Calculated properties

We ran rev-vdW-DF2 on the band of the antisymmetric N-H stretch of NH2 bonded to Mo (one mode per cell) at the reacting site after the step O-MoCl4* + NH3 → O-MoCl3(NH2)* + HCl (earlier: MoCl5 binds at O-H and loses Cl as HCl) on (101) surface of α-cristobalite SiO2 with 4.9 Q³ silanols/nm² (1.6 nm² cell) (remark: the product may have lower forms) and found that its avg. bond length (stretching bonds) is 1.027 Å.

We ran r2SCAN+rVV10 on the band of the Si-O stretch of O bonded to Hf and Si (mixed with the Hf-O stretch of O bonded to Hf and Si; one mode per cell) at the reacting site after the step O-H* + HfCl4 → O-HfCl3* + HCl on Si(100)-2×1 saturated with one OH and one H per dimer (OH groups aligned on one side of the row) (1.2 nm² cell) (remark: the product may have lower forms) and found that its avg. bond length (stretching bonds) is 1.650 Å, its longitudinal Cartesian force constant between the bonded atoms is 22.3 eV/Å² and its participation of the named motion in the band is 58 %.